## rubidium cadmium bismuth iodide (RbCdBiI6) (space group #149), under 6 GPa
DFT (r2SCAN) results
unit-cell parameter a: 7.497 Å
c lattice constant: 6.852 Å
crystallographic density Dx: 5.816 g/cm^3
mean distance to the closest neighbouring atom: 2.946 Å
shortest Cd nearest-neighbour distance: 2.896 Å
maximum distance from Cd to its first-shell neighbors: 2.896 Å

## ordered Hf0.2Ti0.8S2 (space group #12), biaxial ε∥ = -1.6%, (001) plane
r2SCAN+rVV10 results
remark: without LO-TO splitting
highest-frequency Γ mode without LO–TO splitting: 383 cm-1

## ordered In0.5Ga0.5S (space group #31), ε_[010] = -1.6%, uniaxial
r2SCAN0 results
computed energy gap: 3.76 eV

## γ′-NbCo3
hybrid DFT (HSE06) results
computed energy gap: 0.00 eV

## intermetallic MnIr2 (space group #65), ε_[010] = +2.4%, uniaxial
SevenNet-l3i5 (machine-learned potential) results
mean atomic volume: 13.6 Å3/atom

## WP (space group I41md)
DFT (r2SCAN) results
enthalpy of formation: -0.38 eV per atom

## intermetallic Y3HfAl8 (space group #156), same cell size and shape as Sc3HfAl8
DFT (r2SCAN) results
D(E) averaged from about 0.4 eV below to about 0.4 eV above EF: 0.446 states/eV per atom

## Ta2NbAu6Ga3 (space group Cmmm)
DFT (PBEsol) results
mean atomic volume: 16.8 Å3/atom

## Ra2ZnSeO6 (space group #225)
DFT-LDA results
lowest zone-center optical phonon frequency (negative if imaginary): 102.6 cm-1

## zirconium platinum silicide (ZrPt3Si2) (space group #191)
PET-OMat-S (machine-learned potential) results
Hill shear modulus: 41.98 GPa
E_Hill: 117.1 GPa
C11: 241.3 GPa
C12: 148.0 GPa
C13: 147.1 GPa
C33: 324.4 GPa

## cesium potassium silver oxide (Cs3KAg4O4) (space group #1)
SevenNet-l3i5 (machine-learned potential) results
lowest zone-center optical phonon frequency (negative if imaginary): 23.66 cm-1

## VNbSiGe (space group Pmm2)
DFT-LDA results
D(E) averaged from about 0.2 eV below to about 0.2 eV above EF: 0.555 states/eV per atom
average vF: 4.231 10⁵ m/s

## aluminum niobate (space group #216)
PET-MAD-S 1.6 (machine-learned potential) results
lowest zone-center optical phonon frequency (negative if imaginary): -32.94 cm-1

## GaB3N3As (space group #156)
LDA+SOC results
D(E) averaged from about 0.2 eV below to about 0.2 eV above EF: 0.077 states/eV per atom

## NbNi2 (space group Immm)
DFT (PBEsol) results
lowest zone-center optical phonon frequency (negative if imaginary): 168.6 cm-1

## Sr2AuO2Cl (space group #166)
MACE-MPA-0 (machine-learned potential) results
bulk elastic modulus: 46 GPa

## intermetallic La2IrAg (space group #160)
hybrid DFT (HSE06) results
mean atomic volume: 29.6 Å3/atom

## strontium lead selenide (SrPbSe2) (space group #12), same cell size and shape as SrSnSe2
DFT (PBEsol) results
lowest zone-center optical phonon frequency (negative if imaginary): 41.63 cm-1

## Ta4N2PAs (space group #187)
MACE-MPA-0 (machine-learned potential) results
bulk elastic modulus: 266 GPa

## Mg8In (space group I4/mmm)
DFT (r2SCAN) results
enthalpy of formation: -0.04 eV per atom

## terbium iron boride (TbFe2B2) (space group #139)
DFT (r2SCAN) results
remark: doubtful: it relaxed to a cell whose proportions differ from the given one's by over 8%
lowest zone-center optical phonon frequency (negative if imaginary): 146.2 cm-1

## Hf3C2O (space group #164)
hybrid DFT (HSE06) results
remark: without LO-TO splitting
highest-frequency Γ mode without LO–TO splitting: 645 cm-1

## magnesium cadmium phosphide (Mg2CdP2) (space group #156)
DFT (PBEsol) results
C13: 35.27 GPa
C33: 107.8 GPa
C44: 28.31 GPa
Poisson's ratio νH in the Hill approximation: 0.313
longitudinal sound velocity vl (polycrystalline): 5.218 km/s
isotropic aggregate VS: 2.724 km/s

## HPbSeCl (space group #12)
rVV10 results
lowest zone-center optical phonon frequency (negative if imaginary): 29.54 cm-1

## AcCuTeO6 (space group #149), [11-20]–[0001] shear strain: +2.4%
DFT (r2SCAN) results
highest spin moment of any atom: 1.030 μ_B
energy relative to the unstrained structure: 1.498 meV per atom
shear stress τ: 1.454 GPa

## strontium platinum oxide (Sr2PtO4) (space group #65)
DD-r2SCANH results
computed smallest direct gap: 3.753 eV

## BaSrCu2Sb2 (space group Imm2)
DFT (r2SCAN) results
mean atomic volume: 27.7 Å3/atom

## SrAlInSnO6 (space group R3), +2% biaxial strain in the (11-20) plane
r2SCAN+D3(BJ) results
computed energy gap: 3.36 eV

## Ru3RhSn8 (space group P422), +1% biaxial strain in the (100) plane
MACE-MPA-0 (machine-learned potential) results
energy relative to the unstrained structure: 2.621 meV per atom
average in-plane stress (tensile positive): 2.078 GPa

## intermetallic LaSc2In3 (space group #123)
DFT (r2SCAN) results
remark: without LO-TO splitting
highest-frequency Γ mode without LO–TO splitting: 197 cm-1

## Y4BiP2Se (space group #10)
MACE-MPA-0 (machine-learned potential) results
remark: without LO-TO splitting
highest-frequency Γ mode without LO–TO splitting: 276 cm-1

## intermetallic Hf6Ag5Au (space group #35)
N12 results
enthalpy of formation: -0.15 eV per atom